Compound  Case  Method  Remark  Result
interstitial F in amorphous In-Ga-Zn oxide (In:Ga:Zn = 3:2:1)  at a site where it rests at charge -1 as a fluoride ion, with F bonded to Ga at 2.00 Å, In at 2.30 Å, In at 2.51 Å, Fermi level at the conduction band minimum, against ½F2  r²SCAN  a learned potential made the glass; not checked against measurements; one site in one model  formation energy at charge -1 -2.98 eV
O at an interstitial site in amorphous Ga-Zn oxide (Ga:Zn = 5:1 at. ratio)  site relaxing to a peroxide at q = 0, d(O–Ga) = 2.06, 2.07 Å on the first O and 1.93, 2.06 Å on the second, E_F = E_CBM, μ_O = ½E(O2)  r²SCAN  a learned potential made the glass; not checked against measurements, and a related check on crystals missed; one site in one model  formation energy at charge 0 0.54 eV; formation energy at charge -2 -2.27 eV
Al(hfac)(CH3) adsorbed on Rh(111)  hfac: hexafluoroacetylacetonate  optB88-vdW//rev-vdW-DF2  the same calculation in rev-vdW-DF2 missed its lab check  ΔE_f (vs. Al(s), CH4(g), H2O(g), HF(g), H2(g)) 5.34 eV
CH2C(C)C(C)CH2 adsorbed on Ru(0001) precovered with 11.8 O per nm²  1.02 nm² cell  r2SCAN+rVV10//rev-vdW-DF2  the same calculation in rev-vdW-DF2 missed its lab check on clean surfaces  formation energy referenced to gas-phase CH4 and H2 8.58 eV; shift in adsorption energy vs. the clean surface (positive if weaker) 2.73 eV
SiH adsorbed on Ni-terminated δ-Ni2Si(100) (axes b < a < c)  -  rev-vdW-DF2  this method missed its lab check  formation energy referenced to gas-phase SiH4 and H2 -0.93 eV
Cl on O's site in amorphous InGaZnO4 of low density (5.53 g/cm³)  at an O site originally bonded to Ga at 1.86 Å, Zn at 1.96 Å, In at 2.11 Å, Fermi level at the conduction band minimum, against ½Cl2 and ½O2  HSE06 (relaxed in HSE06)  a learned potential made the glass; not checked against measurements; one site in one model  formation energy at charge +1 1.33 eV; formation energy at charge -1 1.75 eV
chlorine interstitial (Cl_i) in a-In-Ga-Zn-O with In:Ga:Zn = 3:1:1  where the charge -1 state is a chloride ion with Cl bound to one Ga at 2.35 Å and another at 2.68 Å, Fermi energy at the conduction band edge, relative to half a Cl2 molecule  DD-PBE0  a learned potential made the glass; not checked against measurements; one site in one model  formation energy at charge -1 -0.14 eV
oxygen interstitial (O_i) in a-In-Ga-Zn-O with In:Ga:Zn = 2:1:1  at a site where it rests at charge 0 as a peroxide ion, with O bonded to Zn at 2.09 Å, Zn at 2.13 Å, In at 2.36 Å, and O bonded to Ga at 1.95 Å, Zn at 2.08 Å, In at 2.36 Å, Fermi level at the conduction band minimum, against ½O2  HISS  a learned potential made the glass; not checked against measurements, and a related check on crystals missed; one site in one model; includes a lasting rearrangement of the glass  formation energy at charge -2 -2.19 eV
CHCC(O)CCHCHC adsorbed on Ir(111)  -  rev-vdW-DF2  this method missed its lab check  formation energy relative to CH4(g), H2O(g) and H2(g) 7.68 eV
interstitial F in amorphous In-Ga oxide (In:Ga = 1:2)  at a site where it rests at charge -1 as a fluoride ion, with F bonded to In at 2.10 Å, In at 2.10 Å, Fermi level at the conduction band minimum, against ½F2  HSE  a learned potential made the glass; not checked against measurements; one site in one model  formation energy at charge -1 -3.21 eV
F at an interstitial site in amorphous In-Ga oxide (In:Ga = 1:5 at. ratio)  fluoride site at q = -1, F–Ga bond lengths 2.03 and 2.09 Å, Fermi level at the CBM, referenced to ½F2  r²SCAN  a learned potential made the glass; not checked against measurements; one site in one model  formation energy at charge -1 -3.22 eV
N_O in amorphous Ga-Zn oxide (Ga:Zn = 1:5)  O site with d(O–Ga) = 1.81 Å and d(O–Zn) = 1.86, 1.92 Å in the defect-free cell, ε_F at CBM, μ = ½E(N2) and ½E(O2)  r²SCAN  a learned potential made the glass; not checked against measurements, and a related check on crystals missed; a single hole may be bound too weakly; one site in one model  formation energy at charge 0 4.39 eV
CH3NC adsorbed on Co/Si-terminated CoSi(100)  -  r2SCAN+rVV10//rev-vdW-DF2  the same calculation in rev-vdW-DF2 missed its lab check; the slab's lower magnetic state isn't used  formation energy relative to CH4(g), NH3(g) and H2(g) 2.62 eV
Cl at an interstitial site in amorphous In-Zn oxide (In:Zn = 1:5 at. ratio)  at a site where it relaxes in charge state -1 to a chloride ion with Cl–Zn bond lengths of 2.35, 2.52 and 2.61 Å, Fermi level at the CBM, relative to ½Cl2  HISS  a learned potential made the glass; not checked against measurements; one site in one model  formation energy at charge -1 -1.15 eV
BH adsorbed on Mo(111)  -  RPBE//rev-vdW-DF2  the same calculation in rev-vdW-DF2 missed its lab check  formation energy referenced to gas-phase BH3 and H2 -1.54 eV
O at an interstitial site in amorphous Ga-Zn oxide (Ga:Zn = 1:2 at. ratio)  site forming a peroxide in charge state 0, one O bonded to Ga (1.89 Å) and Zn (1.98 Å), the other to two Zn (1.96 and 1.98 Å), Fermi level at the CBM, relative to ½O2  HSE  a learned potential made the glass; not checked against measurements, and a related check on crystals missed; one site in one model  formation energy at charge 0 0.76 eV; formation energy at charge -2 -1.91 eV